Formula	Space group	Method	Result
scheelite-type UGeO4	-	r2SCAN+U shifted to the HSE06 gap	refractive index at 589 nm (across c) 2.06; refractive index at 589 nm (along c) 2.11
Y6ZnGe2S14	P3, No. 143	r2SCAN	electron mass (in the ab plane) 1.3 m_e; electron mass (along c) 0.44 m_e